compound, space group, theory, cell volume per atom [Å^3/atom]
Ag3BiF7, Cm, DFT-r2SCAN, 15.7
VS₂, #186, r2SCAN+rVV10, 17.9